First-principles data

[DFT-r2SCAN] silicon-I, vanadium substitutional (remark: this charge state isn't settled): nearest-neighbour V–Si distance, charge state 0 = 2.45 Å, off-centre displacement of the V atom at charge 0 = 0.30 Å